Computed values

Formula	Symmetry	System	Method	Remark	Result
otherwise H-terminated Ge(001)-(2×1)	-	reaction SiH2Cl2(g) → SiH2Cl* + Cl* (dissociative adsorption; SiH2Cl goes to the Ge atom and Cl to the Sn atom) at the two atoms of one dimer (bare Ge and bare Sn), surface cell area 2.56 nm²	HSE06-D3(BJ)//r2SCAN+rVV10	not checked against measurements	precursor-state adsorption energy before reaction (negative = bound) -0.62 eV; energy of the product relative to the separated reactants -1.61 eV
Si (silicon)	-	Fe interstitial (Fe_i), charge 0, spin 1, about Td symmetry, nucleus: Si with 4 Si at 2.35 to 2.38 Å and 1 Fe at 2.74 Å, 2.74 Å from the atom with the most spin, mean of 6 alike	DD-PBE0 on HSE06 geometries	the isotropic part lacks core polarization	isotropic ²⁹Si hyperfine parameter A_iso -6.42 MHz; b(²⁹Si) (A∥ = a + 2b) 0.86 MHz
Os (osmium)	P6_3/mmc, #194	H–vacancy complex, H coordinated by 3 Os	r2SCAN	-	energy quantum of the softest of the three localised hydrogen vibrations with the host held fixed 101 meV; ħω_2 of H in the frozen host (ω1 ≤ ω2 ≤ ω3) 101 meV; ħω_max of the three H modes (fixed host) 154 meV
TiSi2 (titanium disilicide)	Fddd, #70	suspended 0.57 nm diameter [010]-oriented nanowire, a shortest and c longest, Ti5Si10 per period, 15 atoms in total	r2SCAN	partly reconstructed from the ideal cut	N(EF) (with broadening, EF within the gap) 0.0076 states/(eV atom)
Ag1 Pt5 Si1	P4/mmm, #123	-	PBEsol + Boltzmann transport	the same calculation in r2SCAN missed its lab check	ρa(295 K), phonon-limited 11.6 micro-ohm cm; phonon-limited electrical resistivity along c at 295 K 14.8 micro-ohm cm; direction-averaged phonon-limited resistivity at 295 K 12.5 micro-ohm cm
α-cristobalite SiO2(101) with 4.9 single silanols per nm²	-	Co atom (in a molecule with no bond to the surface; bonded to 7 C) of intact adsorbed CoCp(CO)2, coverage 0.61 per nm²	HSE06 ΔSCF on r2SCAN+rVV10 geometries	its lab check passed, but had no case like this; its calibration, in a metal, may not carry over; less sure for a transition metal in a compound	binding energy Eb of the cobalt 2p3/2 level with respect to the vacuum level of the surface without adsorbates (calibrated to one measured line) 786.86 eV
Al3 Ni2	P-3m1, #164	O interstitial migration	RPBE on rescaled r2SCAN geometries	not checked against measurements; a lower path may have been missed; reaching this path from the most stable site may cost more	migration energy for three-dimensional diffusion excluding zero-point energy 3.06 eV; activation energy for three-dimensional migration including r2SCAN zero-point energy 3.07 eV
otherwise H-terminated Si(001)-(2×1)	-	reaction Si2H6(g) → SiH3* + SiH3* (dissociative adsorption; SiH3 goes to the Si atom and SiH3 to the C atom) at the two atoms of one dimer (bare Si and bare C), surface cell area 2.36 nm²	HSE06-D3(BJ)//r2SCAN+rVV10	not checked against measurements	precursor-state adsorption energy before reaction (negative = bound) -0.66 eV; energy of the product relative to the separated reactants -2.93 eV
clean tungsten (110) surface	-	Mo(CO)6 adsorbed on a full inhibitor layer of hexanethiol (bound by HexSH → C6H13S* + ½ H2; 6.1 per nm²), less one molecule per cell,, 10 Pa gas pressure, 1.48 nm² cell	transition-state theory on optB88-vdW//r2SCAN+rVV10	not checked against measurements; the reference layer relaxed to a lower form; with estimated vibrations	log10 of the equilibrium fractional coverage by the intact molecule at 250 °C, ignoring reactions -7.1
SiO2 on a Si(001) substrate (model #2)	-	Si dangling bond (backed by three Si, a centre of the Pb family) near the interface, d_int = 1.3 Å (in Si, from interface #2)	r2SCAN	one site in one model; one charge is only metastable; the same calculation in HSE06 failed its lab check	E(+1/0) − EV, with EV of Si -0.39 eV
the gas-phase dissociative ionization e⁻ + BCl3(OH2) → BCl3⁺ + H2O + 2 e⁻	-	-	r2SCAN-D4//ωB97X-D3(BJ)	not checked against measurements	thermochemical reaction threshold ΔE(0 K) 11.34 eV
isolated Zn⁰–Sb⁰ atom pair	-	most stable electronic state found, E = 0 for the dissociated atoms	scalar-relativistic Hartree-Fock	not checked against measurements	energy relative to the separated atoms at R = 2.2 Å 1.500 eV; energy relative to the separated atoms at R = 2.4 Å 0.625 eV; energy relative to the separated atoms at R = 2.6 Å 0.277 eV
bare Mo(110) substrate	-	ordered monolayer of the carboxylic acid C13H10O2 (R-COOH → RCOO* + ½ H2, R = biphenyl-4-yl), 2-molecule cell, 4.09 molecules/nm²	BEEF-vdW on rev-vdW-DF2 geometries	this kind of calculation missed its lab check; such changes were mostly too negative; a carboxylate has bent over, and binds through its carbon too	work function change upon coating -0.77 eV
amorphous multicomponent oxide with In, Ga and Zn cations in a mole ratio of 1:4:1	-	O atom (bonded to 1 In, 2 Ga and 1 Zn; to 1 In and 2 Ga without the defect; 3.51 Å from the defect) at interstitial H (charge -1; as a hydroxyl; nearest metals Ga at 2.4 Å, Ga at 2.5 Å, In at 2.6 Å, Ga at 2.7 Å and In at 2.9 Å)	r2SCAN	such values missed their lab check; a learned potential made the glass; metals trap two of the electrons, and in HSE06 such forms are almost never as stable as charge +1; includes a lasting rearrangement of the glass	electric quadrupole coupling constant C_Q of the O-17 nucleus 3.45 MHz; electric-field-gradient (EFG) asymmetry η 0.47
AlN(0001), with NH2 on three in four of the top Al atoms and NH3 on the rest	-	reaction N-H* + Ru(EtCp)(dmpd) → N-Ru(EtCp)* + Hdmpd (Ru(EtCp)(dmpd) = (2,4-dimethylpentadienyl)(ethylcyclopentadienyl)ruthenium), 1.00 nm² cell	rev-vdW-DF2//r2SCAN+rVV10	not checked against measurements; the gaseous product is hardly bound there; the polar slab has an unscreened field	energy change of reaction from isolated reactants to adsorbed products 1.52 eV
reaction Al(acac)* → Al* + acac* on Al-terminated θ-CuAl2(001)	-	acac: acetylacetonate	optB88-vdW//rev-vdW-DF2	the same calculation in rev-vdW-DF2 missed its lab check; the surface itself rearranges; DFT didn't follow the whole path	transition-state energy relative to the adsorbed reactant 0.67 eV